r2SCAN with HSE06 band edges predicts that a Zn_Si center in HfSiO₄ (space group I4₁/amd, tetragonal) (remark: a further charge may be stable) has a highest stable charge of 0.00 e and a lowest stable charge of -2 e. PBEsol ΔSCF on r2SCAN+rVV10 geometries predicts that a surface O atom (bonded to H and Hf; accepting 2 H bonds from O; 0.3 Å below the surface's top heavy atom; one of 3 alike) of HfO₂(1̄11) (monoclinic, hydroxylated, 2.3 terminal OH + 2.3 bridging OH + 2.3 H₂O per nm²) (remark: its lab check passed, but had no case like this) has a core-level O 1s binding energy (from the vacuum level, calibrated to one measured line) of 536.02 eV and a core-level O 1s binding-energy shift (relative to the substrate's own line) of 1.13 eV.